Computed values

Bi8Te3 (R-3m)
functional: r²SCAN+rVV10
density: 8.81 g/cm³
energy above competing phases: 6 meV/atom
cohesive energy: 2.63 eV/atom
states at Fermi level: 0.06 per eV per atom

VPd15B8 (Cm)
functional: LDA
density: 9.94 g/cm³
energy above competing phases: 125 meV/atom
states at Fermi level: 0.41 per eV per atom

TaV (Cmmm)
functional: r2SCAN
density: 11.92 g/cm³
energy above competing phases: 157 meV/atom
cohesive energy: 6.26 eV/atom
states at Fermi level: 0.99 per eV per atom

La4CoBr5 (C2/m)
functional: r2SCAN
density: 5.00 g/cm³
energy above competing phases: 12 meV/atom
cohesive energy: 4.34 eV/atom
states at Fermi level: 0.36 per eV per atom